Computed values

amorphous SiO2 with 4.1 OH per nm², MoCl5 adsorbed on a full inhibitor layer of benzotriazole (bound by benzotriazole + OH* → C6H4N3* + H2O; 2.1 per nm²), 1.45 nm² cell, gas at 10 Pa by transition-state theory on rev-vdW-DF2//r2SCAN+rVV10 (remark: not checked against measurements; one patch of a glass that a learned potential made; the slab has a lower form; with estimated vibrations) -> log₁₀ of the equilibrium fractional surface coverage of the undissociated molecule at 400 °C, reactions excluded -7.8